Calculated properties

compound	case	theory	remark	result
loss of one H from BH<sub>2</sub>OC(CH<sub>3</sub>)(CHC(CH<sub>3</sub>)(O))* to form BHOC(CH<sub>3</sub>)(CHC(CH<sub>3</sub>)(O))* and H* on ruthenium (0001)	-	optB88-vdW//rev-vdW-DF2	the same calculation in rev-vdW-DF2 missed its lab check; a lower, chelated state may have been missed	transition-state energy relative to the adsorbed reactant 0.10 eV
the reaction HCHO* → HCO* + H* on Mo(110) precovered with 1.7 C6H6 per nm²	1.75 nm² cell	r²SCAN+rVV10//rev-vdW-DF2	the same calculation in rev-vdW-DF2 missed its lab check on clean surfaces' barriers	transition-state energy relative to the adsorbed reactant 0.41 eV; reverse activation energy relative to the separately adsorbed products 0.94 eV
step Al(CH<sub>3</sub>)<sub>2</sub>Cl<sub>2</sub>* → Al(CH<sub>3</sub>)Cl<sub>2</sub>* + CH<sub>3</sub>* on the θ phase of CuAl<sub>2</sub>, (101) facet, Al/Cu-terminated	-	rev-vdW-DF2	this method missed its lab check; DFT didn't follow the whole path	transition-state energy relative to the adsorbed reactant 0.73 eV
reaction Co(EtCp)2* → Co(EtCp)* + (EtCp)* on Si-terminated CoSi2(111) precovered with 4.7 I per nm²	supercell area of 1.49 nm²	r²SCAN+rVV10//rev-vdW-DF2	the same calculation in rev-vdW-DF2 missed its lab check on clean surfaces' barriers; includes a transfer of charge that depends on the cell, and is probably overstated; DFT didn't follow the whole path	transition-state energy relative to the adsorbed reactant 2.10 eV
AlCl₃* → AlCl₂* + Cl* on Al/Ni-terminated NiAl(110) with 3.7 (Cp) per nm² already adsorbed	periodic surface cell of 1.64 square nanometres	optB88-vdW//rev-vdW-DF2	the same calculation in rev-vdW-DF2 missed its lab check on clean surfaces' barriers; an adsorbed state may be short-lived; the saddle has no imaginary mode on a rigid slab	transition-state energy relative to the adsorbed reactant 1.31 eV
HCOOH* → HCO* + OH* elementary step on rhodium (111) with 1.3 acac ligands per square nanometre	1.57 nm² cell, acac: acetylacetonate	r²SCAN+rVV10//rev-vdW-DF2	the same calculation in rev-vdW-DF2 missed its lab check on clean surfaces' barriers; the barrier may be too high, as the path starts above the reactants' lowest state; the slab's lower magnetic state isn't used	transition-state energy relative to the adsorbed reactant 0.55 eV; reverse activation energy relative to the separately adsorbed products 0.77 eV
RuF₅* → RuF₄* + F* on RuAl(100), Al-terminated, 4.7 C₂H₅ nm⁻² precoverage	periodic surface cell of 1.07 square nanometres	rev-vdW-DF2	this method missed its lab check on clean surfaces' barriers; the layer rearranges into a higher form than its reference, and a lower one may exist; it may split as it lands	transition-state energy relative to the adsorbed reactant 0.85 eV
decomposition of SiH<sub>3</sub>N(CH<sub>3</sub>)<sub>2</sub>* to N(CH<sub>3</sub>)<sub>2</sub>* + SiH<sub>3</sub>* on acac-covered Co/Si-terminated CoSi(100) at 2.6 acac/nm²	1.56 nm² cell, acac: acetylacetonate	r²SCAN+rVV10//rev-vdW-DF2	the same calculation in rev-vdW-DF2 missed its lab check on clean surfaces' barriers; it may split as it lands; the energy of spin polarization is rev-vdW-DF2's; only an estimate, as no saddle converged; the slab's lower magnetic state isn't used	transition-state energy relative to the adsorbed reactant 1.46 eV
MoSi<sub>2</sub>(10-11) surface reaction CHCHCHC* → CCHCHC* + H* (hexagonal crystal structure, Si-terminated slab)	-	rev-vdW-DF2	this method missed its lab check; the surface itself rearranges; a much lower path may exist	transition-state energy relative to the adsorbed reactant 1.03 eV
the reaction Ni(dmap)2* → Ni(CH3N(CH3)CHCH(CH3)O)(dmap)* + H* on Ni/Si-terminated NiSi(111) precovered with 7.8 Ni per nm²	1.54 nm² cell, dmap: 1-dimethylamino-2-propoxide	r²SCAN+rVV10//rev-vdW-DF2	the same calculation in rev-vdW-DF2 missed its lab check on clean surfaces' barriers	transition-state energy relative to the adsorbed reactant 1.45 eV; E<sub>a</sub>,app (from the gas-phase reactant) -2.18 eV
reaction Hf(cyclo[CCHCHCHCH])Cl3* → HfCl3* + cyclo[CCHCHCHCH]* on Hf/N-terminated HfN(100)	-	optB88-vdW//rev-vdW-DF2	the same calculation in rev-vdW-DF2 missed its lab check	transition-state energy relative to the adsorbed reactant 2.31 eV
dissociation of adsorbed cyclo[C(CHO)CHCHCHCH] into cyclo[C(CO)CHCHCHCH]* and H* on Ir(100)	-	rev-vdW-DF2	this method missed its lab check	transition-state energy relative to the adsorbed reactant 0.66 eV
reaction SiH3CH3* → CH3* + SiH3* on Si-terminated C54-TiSi2(111) precovered with 10.3 CH3 per nm²	supercell area of 1.36 nm²	RPBE//rev-vdW-DF2	the surface itself rearranges; the layer rearranges into a lower form than its reference; the layer has a lower arrangement that the search missed; counts from the reactant's rearranged layer; may include a further rebuilding of the surface; the barrier may be too low, as DFT didn't follow the whole path; the reactant is unbound in this method, so this means little	transition-state energy relative to the adsorbed reactant 3.35 eV
the reaction CoH(PF3)3* → CoH(PF3)2* + PF3* on Co(0001)	-	RPBE//rev-vdW-DF2	-	transition-state energy relative to the adsorbed reactant 0.64 eV
the reaction Al(CH3CH(CH2)CH3)* → Al* + CH3CH(CH2)CH3* on Al-terminated Ni2Al3(10-11)	-	rev-vdW-DF2	this method missed its lab check	transition-state energy relative to the adsorbed reactant 0.86 eV